DFT results

[harmonic transition-state theory on rev-vdW-DF2] reaction Ti(CH3)(Cp)* → Ti(Cp)* + CH3* on Si-terminated C49-TiSi2(021) (axes a < c < b) (remark: this method missed its lab check on barriers): log10 of the forward rate constant in s⁻¹ (200 °C) = 9.6, log10 of the forward rate constant in s⁻¹ (300 °C) = 10.1, log10 of the forward rate constant in s⁻¹ (400 °C) = 10.5, log10 of the backward rate constant in s⁻¹ (300 °C, per site at unit coverages) = -1.1
[harmonic transition-state theory on optB88-vdW//rev-vdW-DF2] Ta(NH3)Cl* decomposition to TaCl* and NH3* over the N-terminated (10-11) facet of epsilon-TaN (remark: the same calculation in rev-vdW-DF2 missed its lab check on barriers): log10 of the forward rate constant in s⁻¹ (200 °C) = 7.1, log10 of the forward rate constant in s⁻¹ (300 °C) = 8.0, log10 of the forward rate constant in s⁻¹ (400 °C) = 8.7, log10 of the backward rate constant in s⁻¹ (300 °C, per site at unit coverages) = 4.4